{"formula": "second transition state in the aqueous cleavage of the B-F bond of [B(OH)F2-F]⁻ by OH⁻", "case": "3 further explicit waters, etchant at 1 mol/L, dissociative path; at this point: B-O forms", "xc": "ωB97M-V/SMD//B3LYP-D4", "remark": "continuum solvation is poor at so high a charge", "intrinsic atomic orbital charge on the central B [e]": 0.98, "intrinsic atomic orbital charge on the leaving F [e]": -0.72, "B-O Wiberg bond order (forming bond)": 0.27}
{"formula": "aqueous half-reaction [Co(OH)4(H2O)2]⁻ + H⁺ + e⁻ ⇌ [Co(OH)3(H2O)]⁻ + 2 H2O", "xc": "ωB97M-V/C-PCM//B3LYP-D4 with no outer waters", "remark": "the same calculation in ωB97M-V/SMD missed its lab check", "standard reduction potential vs SHE [V]": 1.71}